Calculated properties

r²SCAN ΔSCF gives a pair made of substitutional Sc on the Hf site and H at an interstitial site in HfZrO4 (space group Pc, monoclinic) (polar orthorhombic phase, Hf and Zr in alternate (001) planes, charge 0, atom: Sc with 7 O at 2.10 to 2.27 Å and 1 H at 2.37 Å, part of the defect) (remark: such values missed their lab check, which had only other elements) a core-level Sc 2p binding-energy shift (relative to Sc on Hf's site at charge -1) of 0.19 eV, an initial-state part of the Sc 2p shift (relative to Sc on Hf's site at charge -1) of 0.16 eV and a final-state (screening) part of the Sc 2p shift (relative to Sc on Hf's site at charge -1) of 0.03 eV.

DD-PBE0 on HSE06 geometries predicts that substitutional Al on the Y site in cubic Y2O3 (space group Ia-3, cubic) (charge +2, spin 1, on the Y site with 6 O at a mean 2.28 Å, about C2 symmetry, nucleus: Y with 6 O at 2.24 to 2.37 Å, 4.96 Å from the atom with the most spin, mean of 2 alike) has a net spin on the atom (in its Voronoi cell) of 0.001 electrons.